- cubic RhAl<sub>2</sub> (Fd-3m): r²SCAN formation energy of the most stable exchange antisite pair 1.51 eV
- tetragonal Co<sub>4</sub>Al<sub>3</sub>Si (P4/mmm): r²SCAN formation energy of the most stable exchange antisite pair -0.24 eV
- YMn2Si2 (I4/mmm): r²SCAN formation energy of the most stable exchange antisite pair 2.43 eV
- L12 Mn3Ge (Pm-3m): r²SCAN formation energy of the most stable exchange antisite pair 1.11 eV
- cubic Sc<sub>2</sub>InS<sub>4</sub> (Fd-3m): r²SCAN formation energy of the most stable exchange antisite pair 1.09 eV
- cubic Y<sub>3</sub>MgN (Pm-3m): r²SCAN formation energy of the most stable exchange antisite pair 2.62 eV
- ε-FeSi (P213): r²SCAN formation energy of the most stable exchange antisite pair 2.26 eV
- rhombohedral LiSmS<sub>2</sub> (R-3m): r²SCAN formation energy of the most stable exchange antisite pair 0.62 eV